First-principles data

crystal  symmetry  case  method  remark  result  experimental value
RbSbSeTe  R3m  -  hybrid DFT (HSE06)  -  crystal density 5.066 g/cm^3; average distance from each atom to its closest neighbor 3.083 Å; lattice constant a 4.347 Å; length of lattice vector c 24.87 Å; mean Rb-site bond distance (CN = 6) 3.559 Å  -
CrSiO3  Pmma, orthorhombic  -  rev-vdW-DF2  not the ground state  ΔE_f -2.28 eV per atom  -
VAlO3  P63/mmc, hexagonal  spins up-up-down-down  DFT (r2SCAN)  -  largest atomic spin magnetic moment 1.868 Bohr magnetons; relative energy (FM start = 0) 0.203 meV per V atom  -
GdIG (Gd3Fe5O12)  -  -  mTASK  -  magnetic moment per atom 2.30 μB/atom  saturation moment per atom = 0.8 μB (garnet, polycrystal, at 0 K)
Zr4Ni5Au3Sn4  P-43m  -  DFT (PBEsol)  without LO-TO splitting  highest phonon wavenumber at q = 0 (without LO–TO splitting) 206 1/cm  -
Cr3Au5  Cmmm  -  DFT (PBEsol)  not the ground state  ΔE_f 0.24 eV per atom  -
FePtSe  P-3m1, trigonal  on the lattice of FeNiSe  HSE06+D3(BJ)  -  magnetic moment per atom 1.13 μB/atom  -
InGaAl2BAs5  Cm, monoclinic  -  DFT (PBEsol)  -  hole eff. mass (directional harmonic avg.) 0.335 m_e  -
InVO4-V  -  +1% biaxial strain in the (100) plane  PBE0  -  calculated band gap 3.70 eV  -
inverse perovskite Ba3GeO  Pnma, orthorhombic  +1.2% shear strain between [001] and [100]  DFT (PBEsol)  -  strain energy 0.292 meV/atom; shear stress τ 0.265 GPa  -
CoNi5Al  I4mm, tetragonal  -  revTPSS  -  mean density of states in a window of roughly ±0.2 eV centred on E_F 1.147 states/eV per atom; spin polarization near the Fermi level -66.08 %; largest atomic spin magnetic moment 1.777 Bohr magnetons  -
GaAl3BP5  R3m  -0.5% biaxial strain in the (10-10) plane  GW (G0W0 from PBEsol)  -  calculated smallest valence-to-conduction band gap at the same k-point 1.756 eV  -